First-principles data

GGA-PBE run on (010)-oriented monoclinic ordered MgS0.5Te0.5 surface [No. 8], 8.7 Å film finished: CBM depth below vacuum = 3.30 eV
LDA run on monoclinic WSeS [No. 12], 2D sheet, 2 layers finished: CBM depth below vacuum = 4.01 eV
r2SCAN+D3(BJ) run on orthorhombic AgNO2 [No. 44], 2D sheet, 1 layer finished: CBM depth below vacuum = 5.22 eV
r2SCAN+D3(BJ) run on (110)-oriented orthorhombic LaSO surface [No. 64], 10.7 Å film finished: CBM depth below vacuum = 1.61 eV
LDA run on (110)-oriented tetragonal Li2ClF surface [No. 123], 16.5 Å film finished: CBM depth below vacuum = 1.35 eV
LAK run on (110)-oriented rock salt AlN surface, 4.3 Å film finished: CBM depth below vacuum = 4.30 eV [experiment: AlN (wurtzite, P63mc): electron affinity = 1.9 eV (298 K)]
r²SCAN run on (110)-oriented α-CuInSe2 surface, 8.2 Å film finished: CBM depth below vacuum = 4.26 eV [experiment: CuInSe2 (chalcopyrite, I-42d): electron affinity = 4.58 eV (300 K)]
LDA run on rhombohedral CrSiTe3 [No. 148], 2D sheet, 3 layers finished: CBM depth below vacuum = 4.84 eV
LAK run on CaMgF4 [Cmmm], (010) surface, 10.7 Å film finished: CBM depth below vacuum = 2.39 eV
GGA-PBE run on BiTeI, Si substituting for Bi in a sheet, under +0.75% of biaxial strain in its plane, 25% Si (remark: doubtful) finished: CBM depth below vacuum = 5.00 eV
GGA-PBE run on (11-20)-oriented rhombohedral LuScPt2Bi2 surface [No. 160], 4.7 Å film finished: CBM depth below vacuum = 3.64 eV
r²SCAN run on HfSnPt2S8, sheet finished: CBM depth below vacuum = 5.29 eV
LDA run on monoclinic In4TeSeS2 [No. 6], 2D sheet, 2 layers (remark: doubtful) finished: CBM depth below vacuum = 5.33 eV
WC run on CdCl2-type CoCl2 [No. 166], 2D sheet, 1 layer finished: CBM depth below vacuum = 6.01 eV
GGA-PBEsol run on chalcopyrite AgInSe2 [I-42d], (110) surface, 10.9 Å film finished: CBM depth below vacuum = 4.53 eV
PBEsol+U run on (100)-oriented Ruddlesden–Popper LiLaTiO4 surface, 5.6 Å film finished: CBM depth below vacuum = 2.23 eV
r2SCAN+D4 run on (11-20)-oriented trigonal ordered In0.5Al0.5Sb surface [No. 156], 6.7 Å film finished: CBM depth below vacuum = 4.49 eV
r²SCAN run on (100)-oriented cristobalite-like BAsO4 surface, 4.6 Å film finished: CBM depth below vacuum = 3.37 eV
GGA-PBE run on HfSiO4 [Cmmm], (010) surface, 13.0 Å film finished: CBM depth below vacuum = 5.93 eV
PBE+D3 run on trigonal ordered InSe0.5S0.5 [No. 164], 2D sheet, 3 layers (remark: doubtful) finished: CBM depth below vacuum = 4.65 eV
rev-vdW-DF2 run on trigonal WSeTe [No. 164], 2D sheet, 2 layers finished: CBM depth below vacuum = 3.52 eV
GGA-PBE run on (001)-oriented anatase HfO2 surface, 10.6 Å film finished: CBM depth below vacuum = 2.35 eV [experiment: HfO2 (phase not stated): electron affinity = 2.5 eV]
GGA-PBE run on Hf2ZrSeS5, 2D sheet finished: CBM depth below vacuum = 5.10 eV
vdW-DF-C09 run on (10-10)-oriented trigonal Ga5AlN6 surface [No. 157], 4.8 Å film finished: CBM depth below vacuum = 4.18 eV